Calculated properties

(10-14) AgRuO$_3$ surface (R-3), Ag termination above RuO, from the bulk band edges
functional: DFT-r2SCAN
IP: 5.90 eV

Ba4Sn3O10 (Cmce), (010) surface, ending in O over Ba and Sn, from the bulk band edges
functional: DFT-HSE06
IP: 5.34 eV

barium hexafluorostannate (BaSnF$_6$) (R-3), (14-50) surface plane, F (out of BaSnF$_2$) termination above half a plane of F, half a plane of F, BaSnF (out of BaSnF$_2$) and 2 F, from the bulk band edges
functional: DFT-r2SCAN
IP: 10.01 eV

(001) C$_{13}$H$_{14}$Cl$_2$N$_2$Pb surface (P2$_1$/m), Cl termination above 2 H, from the bulk band edges
functional: r²SCAN+rVV10
IP: 5.82 eV

(011) ordered Ba$_{0.25}$Sr$_{0.75}$CoO$_3$ surface (P1), 2 Sr termination above 2 O, from the bulk band edges
functional: r²SCAN+U
IP: 4.83 eV

(211) La$_2$NbO$_5$ surface (I4/m), O (out of 4 O) termination above 3 O (out of 4 O) and Nb, from the bulk band edges
functional: DFT-r2SCAN
IP: 6.54 eV

(10-10) LaInTeO$_6$ surface (P-31c), In (out of InTeO$_2$) termination above 2 O, TeO$_2$ (out of InTeO$_2$) and 2 O, from the bulk band edges
functional: DFT-HSE06
IP: 7.21 eV

(001) α-yttrium disilicate surface (P-1), O termination above O, O and Si, from the bulk band edges
functional: DFT-r2SCAN
IP: 7.25 eV

(001) SrErCuS$_3$ surface (Cmcm), half a plane of SrCuS termination above S, from the bulk band edges
functional: DFT-HSE06
remark: 4f levels left out
IP: 5.39 eV

(010) K$_2$Na$_2$IrO$_4$ surface (P2$_1$/c), 2 O termination above 2 Na, from the bulk band edges
functional: DFT-HSE06
IP: 4.56 eV

Ca2RuO4 (Pbca), (010) surface, ending in O over Ca, from the bulk band edges
functional: DFT-HSE06
IP: 5.17 eV

Ba2MgB2S6 (C2/m), (001) surface, ending in Ba over 2 S, from the bulk band edges
functional: DFT-r2SCAN
IP: 4.72 eV

MgZn3S4 (Pm), (001) surface, ending in MgS over ZnS, from the bulk band edges
functional: DFT-HSE06
IP: 6.43 eV

Ba2ZnS3 (Pnma), (013) surface, ending in Zn over Ba, from the bulk band edges
functional: DFT-HSE06
IP: 4.82 eV

(010) CeHf$_3$O$_8$ surface (P-1), O termination above O and O, from the bulk band edges
functional: DFT-HSE06
IP: 8.05 eV

vanadium monosulfide (VS) (Cmcm), (010) surface plane, S termination above 2 V, from the bulk band edges
functional: DFT-r2SCAN
IP: 5.13 eV